Simulation summary

When Nb4 S7 Te1 in #156 (strained +2.25% in shear between [11-20] and [0001]) is calculated with GFN1-xTB (tight binding) (remark: doubtful: it relaxed to a cell whose proportions differ from the given one's by over 8%), the density of states within about 0.4 eV of the Fermi level is 0.889 states/eV per atom, the energy relative to the unstrained cell is -22.99 meV/atom and the shear stress is 0.771 GPa. We ran SevenNet-0 (machine-learned potential) on Ag1 Cu1 Ir2 Ni12 in #65 and found that its volume is 11.8 Å³ per atom. We ran DFT-PBEsol on monoclinic hafnia in #14 and found that its calculated band gap is 3.96 eV. Experiment gives it a band gap of 6.0 eV (monoclinic, approximate). When Co1 In1 O6 Sr1 in #163 is calculated with PET-OMat-S (machine-learned potential), the bulk modulus is 74 GPa. When Li2 Mo1 S4 in #227 is calculated with PET-OMAD-S (machine-learned potential), the longitudinal speed of sound in a polycrystal is 4.711 km/s, the transverse speed of sound in a polycrystal is 2.480 km/s and the elastic Debye temperature is 307.4 K. When As4 Ru1 in #20 is calculated with DFT (LDA), the formation energy is -0.21 eV per atom. When greenockite (cadmium sulphide) (uniaxial strain ∥ [1-100]: +0.5%) is calculated with PBEsol+D3(BJ), the hole mass (harmonic mean over directions) is 0.315 m_e. As measured, unstrained CdS (wurtzite, P63mc) has a hole mass of 0.8 m_e. We ran rVV10 on C12H8AuN5O3 in #5 and found that its formation energy is -0.04 eV per atom. We ran DFT-r2SCAN on Al1 Cd1 Rh4 Ti1 Zn1 in #99 (uniaxial strain ∥ [001]: +3%) and found that its lattice constant a is 4.258 Å, its lattice constant c is 12.74 Å, its density is 9.551 g/cm³, its mean distance to the nearest neighbour is 2.638 Å, its shortest distance from Ti to its first shell of neighbours is 2.623 Å and its longest distance from Ti to its first shell of neighbours is 3.308 Å. We ran DFT-r2SCAN on Al1 Cd1 Sb1 Te1 in #160 and found that its formation energy is -0.39 eV per atom. We ran DFT-PBEsol on chalcopyrite zinc germanium arsenide in #122 (P = 2 GPa) and found that its electron effective mass is 0.02 electron masses. We ran DFT-r2SCAN on Li1 Na1 O6 Ta2 in #146 (R3 atomic arrangement with 46% mixed pairs) (remark: doubtful: two programs disagree under PBEsol) and found that its energy relative to the R3 order with 100% unlike pairs is 28.57 meV/atom. When Fe3 Mn1 Si4 in #146 ((0001) biaxial strain, ε = -0.8%) is calculated with DFT-PBEsol (remark: doubtful: the smearing may have much effect on the result), the magnetic moment is 0.11 μB per atom. When Cd1 S4 Ti1 Tl2 in #121 is calculated with MACE-MPA-0 (machine-learned potential), the volume is 25.9 Å³ per atom. We ran MACE-MPA-0 (machine-learned potential) on Au1 C2 Hf4 Hg1 in #187 and found that its shear modulus (Hill average) is 66.13 GPa, its Young's modulus (Hill average) is 171.7 GPa, its elastic constant C11 is 236.0 GPa, its elastic constant C12 is 94.11 GPa, its elastic constant C13 is 94.90 GPa and its elastic constant C33 is 238.6 GPa. We ran DFT-PBEsol on Ge1 S4 Si1 in #82 (-3% biaxial strain in (100), no Poisson relaxation) (remark: doubtful: two programs disagree under PBEsol) and found that its hole mass (harmonic mean over directions) is 0.947 m_e. When Pt3 S4 Se6 Ti2 in #156 (P = 8 GPa) is calculated with r2SCAN+D3(BJ), the change in volume is -12.93 %. When NbRu5Al4 in P4/mmm (at 3 GPa) is calculated with MS-B86bl, the density of states within about 0.2 eV of the Fermi level is 0.594 states/eV per atom. We ran AK13 on In3Al2Ga2P2As5 in Cm and found that its calculated smallest direct gap is 1.641 eV. We ran evGW0@r2SCAN on Ge2H6O2S in Cmcm (-2.25% uniaxial strain along [010], other dimensions held) and found that its calculated smallest direct gap is 5.628 eV. We ran PBEsol+DMFT on Ge1 Ni2 Si3 Zr3 in #8 and found that its largest lasting moment of a d shell in the paramagnet is 0.021 μB, its largest instantaneous moment of a d shell is 0.979 μB and its mass enhancement of the quasiparticles is 1.055. We ran DFT-PBEsol on Ca1 Cl6 Cs1 Sb1 in #149 (+1% biaxial strain in (0001), no Poisson relaxation) and found that its median energy of the optical transitions is 7.096 eV, its energy relative to the unstrained cell is 0.327 meV/atom and its mean in-plane stress, positive in tension is 0.391 GPa. When C2H8FN4O4P in #9 (P = 3 GPa) is calculated with HSE06+D3(BJ), the calculated smallest direct gap is 6.583 eV. When MgHg5Te6 in P3m1 (+0.5% uniaxial strain along [11-20]) is calculated with DFT-r2SCAN, the volume is 35.4 Å³ per atom.